First-principles data

1. HfMg in P4/nmm, #129: GGA-PBEsol volume 22.0 Å³/atom